Simulation summary

## NbP in No. 109, freestanding 0.66-nm-thick (112)-oriented thin film, non-symmetric slab, 6 layers of atoms, niobium-terminated upper face decorated with ordered fluorine adatoms at an areal density of 3.4 nm⁻²
PBEsol on rescaled r²SCAN geometries results
remark: not checked against measurements
E_ads per F atom (vs. ½ F2, negative = exothermic, ZPE excluded): -4.78 eV

## NiSi in No. 62, freestanding 1.11-nm-thick (001)-oriented thin film, 16-atomic-layer slab, Si-terminated on both sides, unrelaxed spacing of 0.59 Å to the subsurface Ni layer, ordered F adlayer of 5.9 atoms/nm² on the top surface
RPBE on rescaled r²SCAN geometries results
remark: not checked against measurements
E_ads per F atom (vs. ½ F2, negative = exothermic, ZPE excluded): -4.24 eV